Calculated properties

Fe3Ir (space group P4/mmm), +3.6% biaxial strain in the (001) plane by PET-OMat-S (machine-learned potential) -> strain energy per atom 23.49 meV atom⁻¹, average in-plane normal stress (+ tensile, − compressive) 7.871 GPa
Y3PdZn2 (space group P4/mmm, tetragonal), +2.4% axial strain in the [001] direction by AM05 -> average DOS within approximately ±0.2 eV of the Fermi level 0.744 states/eV per atom
In4Al3As6Sb (space group R3m, rhombohedral) by PBEsol -> average volume per atom 26.8 Å³ per atom
CoNiAl (space group I4mm) by PBEsol -> average volume per atom 11.1 Å³ per atom
HfSi3S8 (space group C2/m, monoclinic) by r2SCAN (remark: doubtful: the result may have an error that comes from the set-up or the analysis) -> average S-site bond length (first coordination sphere) 2.341 Å
KLiTlAs (space group R3m, rhombohedral) by PBEsol -> average electron effective mass 0.30 m_e
Mg4LaGe3 (space group P4/mmm, tetragonal) by PET-OMat-S (machine-learned potential) -> G_VRH 28.06 GPa, Young's modulus E in the Hill approximation 71.81 GPa, elastic constant C11 102.6 GPa, elastic constant C12 25.48 GPa, elastic constant C13 39.62 GPa, elastic constant C33 75.51 GPa
KNaMnH6 (space group P4/nmm) by PBEsol -> G_VRH 10.57 GPa, Young's modulus E in the Hill approximation 26.82 GPa, ω_max(Γ) of the simulation cell 1755 cm^-1, max. atomic spin moment ms 2.945 Bohr magnetons, total-energy difference E − E(ordered F-43m) -10.15 meV atom⁻¹, ν (Hill average) 0.269
IrAgS4 (space group P2/m, monoclinic) by PBE0 -> computed band gap 1.21 eV
Zr2CoPdSi2 (space group C2/m, monoclinic) by r2SCAN -> average volume per atom 15.6 Å³ per atom
Ti5Ir4Al (space group P4/mmm, tetragonal) by PBEsol -> average DOS within approximately ±0.2 eV of the Fermi level 1.099 states/eV per atom, elastic constant C11 134.5 GPa, elastic constant C12 301.1 GPa, elastic constant C13 170.3 GPa, elastic constant C33 283.9 GPa, elastic constant C44 80.72 GPa
Ga2AlTe4 (space group P1, triclinic) by WC (remark: doubtful: it includes the strain energy of another functional's geometry) -> E_form -0.25 eV per atom
KNbO3 (space group Amm2, orthorhombic), applied [001]–[100] shear of +4.5% by r2SCAN -> strain energy per atom 6.955 meV atom⁻¹, τ_shear 3.929 GPa
RbSeO2F (space group P21/m), +1.6% biaxial strain in the (001) plane by MACE-MPA-0 (machine-learned potential) -> strain energy per atom 1.252 meV atom⁻¹, average in-plane normal stress (+ tensile, − compressive) 0.527 GPa
V3Ag2 (space group I4/mmm, tetragonal) by PBEsol+DMFT -> computed band gap 0.00 eV
C6Cl4O2 (space group P21/c), at 4.5 GPa by rVV10 (remark: doubtful) -> average electron effective mass 2.23 m_e
RuCo5 (space group Cmmm, orthorhombic) by r2SCAN -> ρ_calc 9.499 g cm⁻³, mean nearest-neighbor separation 2.487 Å, cell length a 3.602 Å, cell parameter along the b axis 10.72 Å, lattice constant c 3.585 Å, avg. NN distance at the Ru site (12 neighbors) 2.560 Å
Fe2Pt2PdNi2 (space group C2/m), +1% uniaxial strain along [001] by r2SCAN -> net magnetization 1.23 μB per atom
C10H12P2O4 (space group P-1, triclinic) by HSE06+D3(BJ) -> average volume per atom 10.6 Å³ per atom
WRh2Ga (space group I4/mmm, tetragonal) by TPSS -> average DOS within approximately ±0.2 eV of the Fermi level 0.758 states/eV per atom, average band velocity magnitude at EF 3.155 10⁵ m/s
Ru2PtNiAl4 (space group P4mm, tetragonal) by WC -> average DOS within approximately ±0.2 eV of the Fermi level 0.438 states/eV per atom
Al4BSb5 (space group I-4m2, tetragonal) by PET-OMAD-S (machine-learned potential) -> wavenumber of the lowest-lying optical phonon at the Brillouin zone centre (negative if imaginary) 48.34 cm^-1
Nb4GaC2As (space group P-6m2, hexagonal) by BEEF-vdW -> E_form -0.61 eV per atom
Ba3Cr2O8 (space group R-3m, rhombohedral), biaxially strained by +0.75% in the (10-10) plane by r2SCAN -> out-of-plane strain normal to (10-10) -0.724 %
Cu2GaBSe4 (space group Ama2, orthorhombic) by PET-MAD-S 1.6 (machine-learned potential) -> E_form -0.34 eV per atom
Zr3VSe8 (space group R-3m, rhombohedral) by LDA -> average DOS within approximately ±0.4 eV of the Fermi level 0.421 states/eV per atom, electron spin polarization in an energy window around EF 57.02 %, max. atomic spin moment ms 1.124 Bohr magnetons
Y3Cu2Pd2Ga4 (space group Cm, monoclinic), biaxially strained by +1.5% in the (001) plane by r2SCAN -> average volume per atom 18.6 Å³ per atom
Cd2InSbO6 (space group R3, rhombohedral) by MACE-MPA-0 (machine-learned potential) -> E_form -1.50 eV per atom
LaNi4Ag (space group F-43m, cubic) by PET-OMat-S (machine-learned potential) -> E_form -0.20 eV per atom
BaSc2FeO6 (space group R-3, rhombohedral) by HSEsol -> max. atomic spin moment ms 2.029 Bohr magnetons
B5Al3PSb7 (space group Pmm2, orthorhombic), -2.4% axial strain in the [100] direction by r2SCAN+D3(BJ) -> computed band gap 0.00 eV
V5Mn6Si (space group Cmmm, orthorhombic) by MACE-MPA-0 (machine-learned potential) -> bulk modulus 239 GPa